Formula & Symmetry & Theory & Remark & Result \\
\hline
SrCaSn & Pnma & HSE06 & - & computed smallest direct gap 0.66 eV; calculated density 3.88 g/cc \\
CsFe3O4 (cesium iron oxide) & I41/amd, no. 141 & r²SCAN+U & - & computed E_g 2.43 eV \\
BeB5P3 & P3m1, no. 156 & PBE & - & incompressibility 163 GPa \\
MgGaGe (magnesium gallium germanide) & P4/nmm, no. 129 & PBE & - & atomic volume 20.5 Å³ per atom \\
Sc2Cu2Be15 intermetallic & R-3m, no. 166 & PBE & - & formation energy per atom -0.17 eV atom⁻¹ \\
Cs3Co2Al4F21 & C2221 & r²SCAN+rVV10 & the magnetic order is undecided & magnetic moment per atom 0.13 Bohr magnetons per atom \\
Rb4Fe2S5 (rubidium iron sulfide) & P-1, no. 2 & PBE & - & atomic volume 31.4 Å³ per atom \\
Rb3GaP2 (rubidium gallium phosphide) & Immm, no. 71 & r²SCAN & - & magnetic moment per atom 0.00 Bohr magnetons per atom \\
Cu2MgS2 & Ibam & HSEsol & - & magnetic moment per atom 0.00 Bohr magnetons per atom \\
CrO3 (chromium oxide) & P-1, no. 2 & r²SCAN+rVV10 & - & magnetic moment per atom 0.00 Bohr magnetons per atom \\
NaEuO2 (sodium europium oxide) & R-3m, no. 166 & r²SCAN+rVV10 & the magnetic order is undecided & highest magnetic moment on any atom 5.98 Bohr magnetons; μ_0M_s 1.22 T; energetic preference for ferromagnetism over the lowest-lying alternative ordering 0.0 meV per magnetic atom \\
NdRh6InB2 (neodymium rhodium indium boride) & Fm-3m, no. 225 & r²SCAN & 4f moments left out; the magnetic order is undecided & highest magnetic moment on any atom 0.18 Bohr magnetons; μ_0M_s 0.09 T; absolute DOS spin polarization at E_F 3 %; energetic preference for ferromagnetism over the lowest-lying alternative ordering 1.8 meV per magnetic atom \\